DFT results

Formula & Space group & Theory & Result \\
\hline
Pt$_4$Ru$_2$Sc$_3$Zr$_3$ & I4/mmm, tetragonal & TM & electronic density of states near the Fermi level (within about 0.4 eV) 0.632 states/eV per atom \\
Sc$_3$LuB$_8$ & P6/mmm, hexagonal & r²SCAN+SOC & electronic density of states near the Fermi level (within about 0.4 eV) 0.270 states/eV per atom; excess enthalpy over a mechanical mixture of P6/mmm ScB$_2$ and P6/mmm LuB$_2$ 5.912 meV atom⁻¹ \\
VAu3 & R-3m & PBEsol+SOC & electronic density of states near the Fermi level (within about 0.4 eV) 1.003 states/eV per atom; largest on-site spin moment 2.456 μ_B; max. abs. orbital moment on a single atom 0.055 μ_B \\
Al$_2$TeSe & C2, monoclinic & HISS & electronic density of states near the Fermi level (within about 0.4 eV) 0.323 states/eV per atom; excess enthalpy over a mechanical mixture of Fm$\bar{3}$m AlTe and Fm$\bar{3}$m AlSe 13.53 meV atom⁻¹ \\
Ga$_3$PdIr$_2$ & P4/mmm, tetragonal & SCAN & electronic density of states near the Fermi level (within about 0.4 eV) 0.239 states/eV per atom \\
CsCl-type ruthenium monosilicide & Pm$\bar{3}$m, cubic & MS0 & electronic density of states near the Fermi level (within about 0.4 eV) 0.135 states/eV per atom \\
SrAuSb & Amm2 & hybrid DFT (HSE06) & electronic density of states near the Fermi level (within about 0.4 eV) 0.167 states/eV per atom \\
dimanganese boride (Mn$_2$B) & I4/mcm, tetragonal & PBEsol+SOC & electronic density of states near the Fermi level (within about 0.4 eV) 0.987 states/eV per atom \\